According to DFT (PBEsol), In4BiSb3 (space group P-43m) (+0.8% uniaxial strain along [001]) has an energy relative to the unstrained structure of 0.182 meV per atom and a σ_uniaxial (tensile > 0) of 0.234 GPa.

At the Stillinger-Weber (force field) level, wurtzite CdS (space group P6₃mc) (+2% uniaxial strain along [11-20]) shows an energy relative to the unstrained structure of 3.154 meV per atom and a σ_uniaxial (tensile > 0) of 2.019 GPa.